Calculated properties

Q: What does HSE06 hybrid DFT give for tetragonal Pt2NbMg in P4/mmm?
A: The DOS near EF (about ±0.2 eV) is 0.261 states/eV per atom, the GH is 99.86 GPa, the isotropic Young's modulus in the Voigt–Reuss–Hill (VRH) scheme is 252.2 GPa, the elastic stiffness c11 is 357.3 GPa, the elastic stiffness c12 is 67.33 GPa and the elastic stiffness c13 is 126.2 GPa.